{"compound": "Li7N2At", "space_group": "R3m", "method": "r²SCAN", "valence-band separation E_v1 − E_v2 [eV]": 0.00}
{"compound": "C3H6F3O3SSe2", "space_group": "P-1", "method": "r2SCAN+rVV10", "valence-band separation E_v1 − E_v2 [eV]": 0.49}
{"compound": "Ba1 Br1 Ca1 P1", "space_group": "R3m, #160", "method": "r2SCAN+rVV10", "valence-band separation E_v1 − E_v2 [eV]": 0.00}
{"compound": "silver indium gallium selenide (Ag3In2GaSe6)", "space_group": "C2, #5", "method": "r2SCAN+rVV10", "valence-band separation E_v1 − E_v2 [eV]": 0.11}
{"compound": "lead indium gallium fluoride (PbInGaF6)", "space_group": "P312, #149", "method": "r²SCAN", "valence-band separation E_v1 − E_v2 [eV]": 1.32}
{"compound": "TlHgICl2", "space_group": "P21/m", "method": "r2SCAN+rVV10", "valence-band separation E_v1 − E_v2 [eV]": 0.00}
{"compound": "silver hexafluorotantalate", "space_group": "P-31c, #163", "method": "r²SCAN", "valence-band separation E_v1 − E_v2 [eV]": 0.00}
{"compound": "C16H12BrMnN2O3S", "space_group": "P-1", "method": "r2SCAN+rVV10", "valence-band separation E_v1 − E_v2 [eV]": 0.05}
{"compound": "C4H5O3F3", "space_group": "C2, #5", "method": "r2SCAN+rVV10", "valence-band separation E_v1 − E_v2 [eV]": 0.07}
{"compound": "Br2 Cl4 Zr3", "space_group": "P3m1, #156", "method": "r2SCAN+rVV10", "valence-band separation E_v1 − E_v2 [eV]": 0.37}
{"compound": "C18H13ClN2O2", "space_group": "P-1, #2", "method": "r2SCAN+rVV10", "valence-band separation E_v1 − E_v2 [eV]": 0.10}
{"compound": "Na2Pb2MgO6", "space_group": "C2/m", "method": "r²SCAN", "valence-band separation E_v1 − E_v2 [eV]": 0.04}